DFT results

PBEsol run on single Al adatom on α-cristobalite SiO2(101) with 4.9 F per nm², no reaction with the surface (remark: the same calculation in r2SCAN+rVV10 missed its lab check) finished: energy gain on adsorption of an isolated atom, E(slab) + E(free atom) − E(adatom/slab) = 0.16 eV
RPBE run on single Ag atom adsorbed on clean TiC(100), no reaction with the surface (remark: the same calculation in r2SCAN+rVV10 missed its lab check) finished: energy gain on adsorption of an isolated atom, E(slab) + E(free atom) − E(adatom/slab) = 1.02 eV
PBEsol run on a single Ni adatom on bare β-Si3N4(0001), unreacted with the surface (remark: the same calculation in r2SCAN+rVV10 missed its lab check; the surface is metastable, as it has a lower form) finished: energy gain on adsorption of an isolated atom, E(slab) + E(free atom) − E(adatom/slab) = 5.12 eV
rev-vdW-DF2 run on single Au adatom on 4H-SiC(0001), with one H on each top Si atom, allowing chemical reaction with the surface (remark: the same calculation in r2SCAN+rVV10 missed its lab check; it reacts with the surface, and a lower structure may well be missing) finished: energy gain on adsorption of an isolated atom, E(slab) + E(free atom) − E(adatom/slab) = 1.03 eV
HSE06+D3(BJ)//r²SCAN+rVV10 run on single Cu_ad on clean MoO3(010) (α phase), no reaction with the surface (remark: the same calculation in r2SCAN+rVV10 missed its lab check; the program warned about an electronic state) finished: energy gain on adsorption of an isolated atom, E(slab) + E(free atom) − E(adatom/slab) = 2.29 eV
PBEsol run on individual molybdenum atom adsorbed on Si(110) whose outermost atoms are each terminated by one hydrogen atom, allowing chemical reaction with the surface (remark: the same calculation in r2SCAN+rVV10 missed its lab check; it reacts with the surface, and a lower structure may well be missing) finished: energy gain on adsorption of an isolated atom, E(slab) + E(free atom) − E(adatom/slab) = 4.67 eV
r²SCAN+rVV10 run on single Al adatom on clean NiSi(010) (Pnma setting with b as the shortest axis), allowing chemical reaction with the surface (remark: this method missed its lab check; may include a change of the surface itself; it reacts with the surface, and a lower structure may well be missing; the thin slab distorts; the surface is metastable, as it has a lower form) finished: energy gain on adsorption of an isolated atom, E(slab) + E(free atom) − E(adatom/slab) = 4.51 eV
r²SCAN+rVV10 run on a single Mo adatom on bare CoSi2(111), ending in a Si-Co-Si trilayer, unreacted with the surface (remark: this method missed its lab check) finished: energy gain on adsorption of an isolated atom, E(slab) + E(free atom) − E(adatom/slab) = 6.01 eV
r²SCAN+rVV10 run on one Rh adatom on pristine θ-TaN(0001) with Ta termination, no reaction with the surface (remark: this method missed its lab check; the program warned about an electronic state; the slab's magnetism may be an artefact) finished: energy gain on adsorption of an isolated atom, E(slab) + E(free atom) − E(adatom/slab) = 6.75 eV
PBEsol run on single Pt adatom on bare wurtzite ZnO(10-10), no reaction with the surface (remark: the same calculation in r2SCAN+rVV10 missed its lab check; the program warned about an electronic state) finished: energy gain on adsorption of an isolated atom, E(slab) + E(free atom) − E(adatom/slab) = 3.16 eV
r²SCAN+rVV10 run on lone Co adatom on the Ru(0001)-(1×1)-H surface with H at the fcc sites, allowing chemical reaction with the surface (remark: this method missed its lab check; it reacts with the surface, and a lower structure may well be missing) finished: energy gain on adsorption of an isolated atom, E(slab) + E(free atom) − E(adatom/slab) = 3.16 eV
RPBE run on a single Ni adatom on Rh(111), unreacted with the surface (remark: the same calculation in r2SCAN+rVV10 missed its lab check) finished: energy gain on adsorption of an isolated atom, E(slab) + E(free atom) − E(adatom/slab) = 3.20 eV
PBEsol run on a single Ir adatom on Ta(110), unreacted with the surface (remark: the same calculation in r2SCAN+rVV10 missed its lab check) finished: energy gain on adsorption of an isolated atom, E(slab) + E(free atom) − E(adatom/slab) = 8.95 eV
RPBE run on iridium adatom on cobalt (0001), no reaction with the surface (remark: the same calculation in r2SCAN+rVV10 missed its lab check) finished: energy gain on adsorption of an isolated atom, E(slab) + E(free atom) − E(adatom/slab) = 4.98 eV
rev-vdW-DF2 run on single Ir adatom on a free monolayer of MoS2, with one top S in 16 missing, no reaction with the surface (remark: the same calculation in r2SCAN+rVV10 missed its lab check) finished: energy gain on adsorption of an isolated atom, E(slab) + E(free atom) − E(adatom/slab) = 5.64 eV
r²SCAN+rVV10 run on single Au_ad on bare, dimerized Ge(100) (buckled, p(2×2)), no reaction with the surface (remark: this method missed its lab check; may include a change of the surface itself) finished: energy gain on adsorption of an isolated atom, E(slab) + E(free atom) − E(adatom/slab) = 3.13 eV
PBEsol run on a single Mo adatom on hydroxylated monoclinic HfO2(-111), with 2.3 terminal OH and 2.3 bridging OH per nm², unreacted with the surface (remark: the same calculation in r2SCAN+rVV10 missed its lab check) finished: energy gain on adsorption of an isolated atom, E(slab) + E(free atom) − E(adatom/slab) = 2.00 eV
HSE06+D3(BJ)//r²SCAN+rVV10 run on single Mo atom adsorbed on clean GaAs(110), allowing chemical reaction with the surface (remark: the same calculation in r2SCAN+rVV10 missed its lab check; it reacts with the surface, and a lower structure may well be missing; the program warned about an electronic state) finished: energy gain on adsorption of an isolated atom, E(slab) + E(free atom) − E(adatom/slab) = 2.92 eV
RPBE run on nickel adatom on copper (100), no reaction with the surface (remark: the same calculation in r2SCAN+rVV10 missed its lab check) finished: energy gain on adsorption of an isolated atom, E(slab) + E(free atom) − E(adatom/slab) = 2.96 eV
r²SCAN+rVV10 run on single Ni atom adsorbed on clean MgO(100), no reaction with the surface (remark: this method missed its lab check) finished: energy gain on adsorption of an isolated atom, E(slab) + E(free atom) − E(adatom/slab) = 1.53 eV
r²SCAN+rVV10 run on single Cu atom adsorbed on TiN(111) with a monolayer of NH in the positions the next N layer would occupy, no reaction with the surface (remark: this method missed its lab check; an idealized termination) finished: energy gain on adsorption of an isolated atom, E(slab) + E(free atom) − E(adatom/slab) = 2.08 eV
r²SCAN+rVV10 run on single Al_ad on clean Al2O3(0001) (α phase), no reaction with the surface (remark: this method missed its lab check) finished: energy gain on adsorption of an isolated atom, E(slab) + E(free atom) − E(adatom/slab) = 2.89 eV
HSE06+D3(BJ)//r²SCAN+rVV10 run on one iridium atom adsorbed on a 1T-phase PtSe2 monolayer, no reaction with the surface (remark: the same calculation in r2SCAN+rVV10 missed its lab check; rests on an intact structure that is metastable against reacting with the surface) finished: energy gain on adsorption of an isolated atom, E(slab) + E(free atom) − E(adatom/slab) = 2.56 eV
PBEsol run on bismuth adatom on molybdenum (110), no reaction with the surface (remark: the same calculation in r2SCAN+rVV10 missed its lab check) finished: energy gain on adsorption of an isolated atom, E(slab) + E(free atom) − E(adatom/slab) = 4.64 eV
r²SCAN+rVV10 run on single Ir atom adsorbed on clean RuO2(110), no reaction with the surface (remark: this method missed its lab check; rests on an intact structure that is metastable against reacting with the surface; the slab's magnetism may be an artefact) finished: energy gain on adsorption of an isolated atom, E(slab) + E(free atom) − E(adatom/slab) = 3.95 eV
PBEsol run on single Rh adatom on bare rutile TiO2(110), no reaction with the surface (remark: the same calculation in r2SCAN+rVV10 missed its lab check; depends on the slab's thickness) finished: energy gain on adsorption of an isolated atom, E(slab) + E(free atom) − E(adatom/slab) = 3.20 eV
r²SCAN+rVV10 run on a single W adatom on monolayer 1T-SnS2, including any reaction with the surface (remark: this method missed its lab check; it reacts with the surface, and a lower structure may well be missing) finished: energy gain on adsorption of an isolated atom, E(slab) + E(free atom) − E(adatom/slab) = 6.41 eV
r²SCAN+rVV10 run on single Ru adatom on monolayer WSe2, no reaction with the surface (remark: this method missed its lab check) finished: energy gain on adsorption of an isolated atom, E(slab) + E(free atom) − E(adatom/slab) = 2.16 eV
PBEsol run on molybdenum adatom on silver (111), no reaction with the surface (remark: the same calculation in r2SCAN+rVV10 missed its lab check) finished: energy gain on adsorption of an isolated atom, E(slab) + E(free atom) − E(adatom/slab) = 2.24 eV
RPBE run on a single Au adatom on Pt(111), unreacted with the surface (remark: the same calculation in r2SCAN+rVV10 missed its lab check) finished: energy gain on adsorption of an isolated atom, E(slab) + E(free atom) − E(adatom/slab) = 2.31 eV
r²SCAN+rVV10 run on a single Mo adatom on monolayer h-BN, unreacted with the surface (remark: this method missed its lab check) finished: energy gain on adsorption of an isolated atom, E(slab) + E(free atom) − E(adatom/slab) = 0.25 eV
RPBE run on a single Mo adatom on bare RuAl(110), unreacted with the surface (remark: the same calculation in r2SCAN+rVV10 missed its lab check) finished: energy gain on adsorption of an isolated atom, E(slab) + E(free atom) − E(adatom/slab) = 4.25 eV